compound	symmetry	system	method	result
KCo5S8	C2/m	-	r2SCAN	linear pressure coefficient of E_g -38.5 meV/GPa; calculated bandgap volume deformation potential α_V 3.07 eV; calculated derivative of the smallest direct gap with respect to ln V 1.22 eV; inverse volume compressibility 79.7 GPa
C16H8Cl2N2O2S2	P-1	-	r2SCAN+rVV10	electric field gradient V_zz at O -12.6 ×10²¹ V/m²; oxygen electric field gradient (EFG) asymmetry parameter 0.60; O quadrupolar coupling constant C_Q (absolute value) 7.77 MHz; highest-frequency O NQR line 2.20 MHz; electric field gradient V_zz at N -6.03 ×10²¹ V/m²; nitrogen electric field gradient (EFG) asymmetry parameter 0.51
LaRuZn	P21/c	-	r2SCAN	Drude plasma energy ħΩ_p 2.14 eV; √⟨v_F²⟩ 2.75 ×10⁵ m/s; λ × ρ_0 31.7 ×10⁻¹⁶ Ω m²; minimum plasma frequency 1.87 eV; largest intraband plasma frequency 2.52 eV; best-axis ρλ 24.1 ×10⁻¹⁶ Ω m²
CsK4Pu3O12	C2/m	-	r2SCAN+U	net spin moment with SOC 2.82 μB per formula unit
RbBaVF6	P3m1	-	r2SCAN+U shifted to the HSE06 gap	photon energy hν at the 1 per micron onset of direct absorption 7.11 eV; calculated absorption onset relative to the band gap 3.44 eV; photon energy hν at the 10 per micron onset of direct absorption 7.64 eV; α_direct at λ = 589 nm 0.00 per μm; theoretical maximum power conversion efficiency of a 0.5 μm thick solar cell from direct absorption 0.1 %
Ca2MgSn2	P4/mbm	-	r2SCAN	modulus of rigidity (G) 29.7 GPa; modulus of elasticity in tension 72.4 GPa; Poisson ratio (ν) 0.22; mass per unit volume 3.97 g cm⁻³; inverse volume compressibility 42.8 GPa; Ranganathan–Ostoja-Starzewski anisotropy index 0.23
Cs4K3LiBr8	R-3m	-	r2SCAN+rVV10 shifted to the HSE06 gap	refractive index for 589 nm light polarised normal to the c axis 1.67; RI at 589 nm (along c) 1.68
NaLiCd2Cl6	R3	-	r2SCAN	bandgap (r2SCAN, SOC not included) 3.77 eV
VFeCoZn	F-43m	-	r2SCAN	largest magnetic moment from the spin density integrated over an atomic sphere 2.24 μ_B
Tl4Ce3MnS8	R-3m	-	r2SCAN+rVV10	Mn–S nearest-neighbor distance 2.70 Å; Ce–S nearest-neighbor distance 2.80 Å; Tl–S nearest-neighbor distance 3.19 Å
LaCoSn3	Cmmm	119Sn Mössbauer spectrum	r2SCAN	mean isomer shift δ with respect to CaSnO3 or SnO2 1.92 mm/s
Pr2O2BrCl	P4mm	-	r2SCAN	ΔE_f -3.25 eV per atom
YbMgGa4	P-6m2	-	r2SCAN	Yb 5d PDOS at E_F (states/eV/Yb atom) 0.15; Yb 4f PDOS at E_F (states/eV/Yb atom) 0.32; Ga 4s PDOS at E_F (states/eV/Ga atom) 0.049; Ga 4p PDOS at E_F (states/eV/Ga atom) 0.13
YVSeS3	P-1	-	r2SCAN+rVV10	electric field gradient V_zz at Se -3.46 ×10²¹ V/m²; selenium electric field gradient (EFG) asymmetry parameter 0.09
Na3Sr2US6	C2/m	-	r2SCAN+rVV10	magnitude of the U spin magnetic moment with spin-orbit coupling 1.10 μ_B
RbS2	I-42d	-	r2SCAN	bandgap (r2SCAN, SOC not included) 2.22 eV